DFT results

r2SCAN predicts that Ga5P3Te3 (space group Pmm2) has an energy of formation of -0.43 eV per atom. r2SCAN+rVV10 predicts that Ni2MnTe3 (space group P21/m) has a calculated band gap of 0.00 eV. G0W0 with spin-orbit coupling predicts that Hg3BeSe4 (space group I-42m) has a calculated band gap of 0.65 eV. r2SCAN predicts that HfSiSe (space group P4/nmm) has a bulk modulus of 51 GPa.